Computed values

| Crystal | Symmetry | System | Functional | Remark | Result |
|---|---|---|---|---|---|
| 4H-SiC | - | substitutional Fe impurity at the C site, 4H stacking, cubic-like k site of C, charge +1, 1 unpaired electron, Fe relaxed away from the site like an interstitial beside a vacancy, free-carrier–phonon scattering omitted, averaged over crystal directions | HSE06 (partly with r²SCAN force constants) + T-matrix and Boltzmann transport | the same calculation in r2SCAN missed its lab check on dopants that give free carriers; the defect's scattering is probably a little low; leaves out scattering by the defect's spin or reorientation; may not be converged in the phonon mesh; from a small supercell, whose images affect the defect strongly | concentration of defects at which the phonon thermal conductivity at 300 K falls by 10% 1.4e+18 cm⁻³; concentration of defects at which the phonon thermal conductivity at 300 K falls by 50% 2.9e+19 cm⁻³ |
| ZnInGaO4 | R3m, rhombohedral | substitutional K impurity at the In site, modeled as ordered, net charge -2 per defect, ignoring phonon scattering by free carriers, mean over all directions | HSE06 (partly with r²SCAN force constants) + T-matrix and Boltzmann transport | the same calculation in r2SCAN missed its lab check on dopants that give free carriers; the defect's scattering is probably a little low; the real, disordered material conducts heat much less well | concentration of defects at which the phonon thermal conductivity at 300 K falls by 10% 7.2e+19 cm⁻³ |